Calculated properties

The reaction O-H* + HfCp2Me2 → O-Hf(C5H5)2Me* + CH4 (HfCp2Me2 = bis(cyclopentadienyl)dimethylhafnium) at a full inhibitor layer of bis(dimethylamino)dimethylsilane (bound by SiMe2(NMe2)2 + H* → SiC4H12N* + C2H7N; 1.7 per nm²) on amorphous HfO2 surface bearing 6.7 OH groups per nm² (1.19 nm² supercell) was studied in optB88-vdW//r²SCAN+rVV10 (remark: not checked against measurements; one patch of a glass that a learned potential made), where its transition-state energy (relative to the separated reactants) equals 1.21 eV, its activation barrier (from the adsorbed state) equals 2.03 eV, its shift of the transition-state energy by the inhibitor (inhibited less uninhibited surface, each at its best site) equals 1.67 eV, its reaction energy (from the separated reactants to the adsorbed products) equals -0.80 eV and its reaction energy (from the separated reactants to the separated products) equals -0.92 eV.

The reaction O-H* + MoO2Cl2 → O-MoO2Cl* + HCl at a full inhibitor layer of bis(dimethylamino)dimethylsilane (bound by SiMe2(NMe2)2 + H* → SiC4H12N* + C2H7N; 1.8 per nm²) on amorphous Al2O3 surface bearing 7.2 OH groups per nm² (1.11 nm² supercell) was studied in optB88-vdW//r²SCAN+rVV10 (remark: not checked against measurements; one patch of a glass that a learned potential made; the slab has a lower form), where its transition-state energy (relative to the separated reactants) equals -0.37 eV, its activation barrier (from the adsorbed state) equals 1.08 eV, its reaction energy (from the separated reactants to the adsorbed products) equals -0.91 eV and its reaction energy (from the separated reactants to the separated products) equals -0.74 eV.

The reaction Ru(dmbd)(CO)3 → Ru(dmbd)(CO)2* + CO (Ru(dmbd)(CO)3 = tricarbonyl(2,3-dimethylbutadiene)ruthenium) on amorphous MoO3 surface bearing 4.1 OH groups per square nanometer, a model of the native oxide on Mo metal (1.46 nm² supercell) was studied in HSE06-D3(BJ)//r²SCAN+rVV10 (remark: r2SCAN+rVV10 missed its lab check on barriers; an approximate top, which may be no true saddle; its electronic state is in doubt; one patch of a glass that a learned potential made), where its transition-state energy (relative to the separated reactants) equals 0.28 eV.

The etch step (*Si)SiI3 + I(g) → *Si• + SiI4(g) (I• breaking the last Si-Si back bond) on (111) surface of silicon with one H atop every top-layer Si atom (1.15 nm² surface cell) was studied in RPBE//r²SCAN+rVV10 (remark: r2SCAN+rVV10 missed its lab check on barriers; a lower path may exist; its electronic state is in doubt; semilocal DFT tends to lower or remove radicals' barriers; without the halogen atom's spin-orbit coupling), where its transition-state energy (relative to the separated reactants) equals 0.86 eV.

The reaction O-H* + Ru(tmm)(CO)3 → O-Ru(CO)3(tmm·H)* (Ru(tmm)(CO)3 = tricarbonyl(trimethylenemethane)ruthenium) at a full inhibitor layer of (dimethylamino)trimethylsilane (bound by SiMe3(NMe2) + H* → SiC3H9* + C2H7N; 3.9 per nm²), less one molecule per cell, on amorphous Ta2O5 with 4.7 OH per nm² (1.27 nm² cell) was studied in optB88-vdW//r²SCAN+rVV10 (remark: not checked against measurements; one patch of a glass that a learned potential made; the slab has a lower form), where its transition-state energy (relative to the separated reactants) equals 1.21 eV, its activation barrier (from the adsorbed state) equals 1.87 eV, its shift of the transition-state energy by the inhibitor (inhibited less uninhibited surface, each at its best site) equals 1.15 eV and its reaction energy (from the separated reactants to the adsorbed products) equals 0.31 eV.

The reaction Ru(tmm)(CO)3 → Ru(tmm)(CO)2* + CO* (Ru(tmm)(CO)3 = tricarbonyl(trimethylenemethane)ruthenium) at a full inhibitor layer of 1,3-dimethylimidazol-2-ylidene (bound by IMe → C5H7N2* + ½ H2; 3.8 per nm²) on clean Ru(0001) (1.57 nm² supercell) was studied in r²SCAN+rVV10 (remark: not checked against measurements; from a constrained structure, not a true saddle), where its transition-state energy (relative to the separated reactants) equals 3.55 eV, its activation barrier (from the adsorbed state) equals 4.09 eV and its shift of the transition-state energy by the inhibitor (inhibited less uninhibited surface, each at its best site) equals 7.49 eV.

The etch step (*CH2)SiF2(CH3) + HF(g) + NH3(g) → *CH3 + NH3(g) + SiF3(CH3)(g) (HF breaking the last Si-C back bond, with NH3 as the proton's relay) on single-silanol-terminated (101) surface of α-cristobalite SiO2 with a hydroxyl density of 4.9 nm⁻² (1.63 nm² surface cell) was studied in r²SCAN+rVV10 (remark: this method missed its lab check on barriers; a higher saddle may lie on the way; the saddle covers only a later part of the step), where its transition-state energy (relative to the separated reactants) equals -0.13 eV.

Within rev-vdW-DF2//r²SCAN+rVV10, the reaction HfCp(NMe2)3 → C11H22HfN3* + H* (by C-H scission; HfCp(NMe2)3 = (cyclopentadienyl)tris(dimethylamido)hafnium) at a full inhibitor layer of acetic acid (bound by AcOH → C2H3O2* + ½ H2; 7.4 per nm²), less one molecule per cell, on clean W(110) (1.48 nm² supercell) (remark: not checked against measurements) is found to have a transition-state energy (relative to the separated reactants) of 2.15 eV, an activation barrier (from the adsorbed state) of 2.58 eV and a shift of the transition-state energy by the inhibitor (inhibited less uninhibited surface, each at its best site) of 4.82 eV.

Within rev-vdW-DF2//r²SCAN+rVV10, the reaction Hf(OtBu)4 → Hf(OtBu)3* + OtBu* (Hf(OtBu)4 = tetrakis(tert-butoxo)hafnium) at a full inhibitor layer of ethanol (bound by EtOH → C2H5O* + ½ H2; 4.7 per nm²), less one molecule per cell, on clean Cu(111) (1.48 nm² supercell) (remark: not checked against measurements; includes a rearrangement of the surface; the inhibitors move aside, over an unknown barrier) is found to have a transition-state energy (relative to the separated reactants) of 0.86 eV, an activation barrier (from the adsorbed state) of 1.64 eV and a shift of the transition-state energy by the inhibitor (inhibited less uninhibited surface, each at its best site) of 1.21 eV.

Within rev-vdW-DF2//r²SCAN+rVV10, the reaction [C5H13O2Si]* + Ru(tmm)(CO)3 → [C5H13O2Si]Ru(tmm)(CO)2* + CO (Ru(tmm)(CO)3 = tricarbonyl(trimethylenemethane)ruthenium) at a full inhibitor layer of trimethoxy(propyl)silane (bound by Si(nPr)(OMe)3 + H* → SiC5H13O2* + CH4O; 2.0 per nm²) on amorphous TiO2 surface bearing 4.1 OH groups per nm² (1.46 nm² supercell) (remark: not checked against measurements; an unconfirmed saddle; one patch of a glass that a learned potential made) is found to have a transition-state energy (relative to the separated reactants) of 1.13 eV and an activation barrier (from the adsorbed state) of 1.71 eV.

Within r²SCAN+rVV10, the reaction Si-O + HBr → Si-Br + H-O of one molecule with one Si-O bond in P2O5-SiO2 glass with an atomic ratio Si:P of 8:1 (model composition Si32P4O74) (mean value for 3 representative bonds) (remark: barely checked against measurements; the glass is a bond-switching model; probably about 0.2 eV too low, to judge by coupled cluster on molecules; at some sites the attacked bond doesn't fully break) is found to have a transition-state energy (relative to the free gas and the empty glass) of 1.83 eV and an activation barrier (from the molecule's lowest state beside the bond) of 1.71 eV.

The reaction [C2H3O2]* + Mo(NtBu)2(NMe2)2 → NMe2* + [C2H3O2]Mo(NtBu)2(NMe2) (Mo(NtBu)2(NMe2)2 = bis(tert-butylimido)bis(dimethylamido)molybdenum) at a full inhibitor layer of acetic acid (bound by AcOH + NH2* → C2H3O2* + NH3; 4.3 per nm²) on a-Si3N4 with an areal density of 4.3 per nm² for NH2 and 4.3 per nm² for NH (1.16 nm² supercell) was studied in rev-vdW-DF2//r²SCAN+rVV10 (remark: not checked against measurements; an unconfirmed saddle; its edge-sharing tetrahedra may be unusually reactive; one patch of a glass that a learned potential made; other bonds change too; the slab has a lower form), where its transition-state energy (relative to the separated reactants) equals 1.55 eV.

Within r²SCAN on r²SCAN+rVV10 geometries, the reaction Si-Si + HF → Si-F + H-Si of one molecule with one Si-Si bond in SiOₓ glass (x = 1.5, simulated as Si44O66) (reaction at one typical bond 2.32 Å long, with 3 O and 1 Si around the attacked silicon and 2 O and 2 Si around the outgoing one, whose remaining bonds lie 97°, 109° and 130° from the reacting bond) (remark: barely checked against measurements; the glass is a bond-switching model; other bonds change too; probably about 0.2 eV too low, to judge by coupled cluster on molecules; the highest of 2 saddles; leaves out any barrier to the bond's final parting; a higher saddle may lie on the way) is found to have a transition-state energy (relative to the free gas and the empty glass) of 1.39 eV and an activation barrier (from the molecule's lowest state beside the bond) of 1.35 eV.

The reaction SiH3CH3(g) → SiH2CH3* + H* (dissociative adsorption) at two neighbouring atoms of a step's edge (bare Si and bare Si) on otherwise H-passivated 4H-SiC(000-1) surface with bilayer-high steps (2.62 nm² surface cell) was studied in ωB97M-V//r²SCAN+rVV10 (remark: r2SCAN+rVV10 missed its lab check on barriers; a barrierless path may exist; a spin crossing wasn't calculated; a structure isn't fully relaxed; its electronic state is in doubt), where its transition-state energy (relative to the separated reactants) equals -0.18 eV.

The reaction B-O + NH3 → B-NH2 + H-O of one molecule with one B-O bond in BPSG (Si28B6P4O75 model, Si:B:P = 14:3:2) (one site chosen for a low-lying TS, bond length 1.37 Å, attacked B neighbors: 3 O, leaving O neighbors: 1 B + 1 Si, B–O–Si angle: 144°) was studied in PBE0-D3(BJ) on r²SCAN+rVV10 geometries (remark: barely checked against measurements; the glass is a bond-switching model; other bonds change too; probably about 0.2 eV too low, to judge by coupled cluster on molecules; the highest of 3 saddles), where its transition-state energy (relative to the free gas and the empty glass) equals 0.46 eV and its activation barrier (from the molecule's lowest state beside the bond) equals 0.99 eV.

The reaction MoO2Cl2 → MoO2Cl* + Cl* at a full inhibitor layer of bis(dimethylamino)dimethylsilane (bound by SiMe2(NMe2)2 → SiC6H17N2* + ½ H2; 1.2 per nm²) on clean Pt(111) (1.67 nm² supercell) was studied in optB88-vdW//r²SCAN+rVV10 (remark: not checked against measurements; from a constrained structure, not a true saddle), where its transition-state energy (relative to the separated reactants) equals -1.95 eV and its shift of the transition-state energy by the inhibitor (inhibited less uninhibited surface, each at its best site) equals -0.84 eV.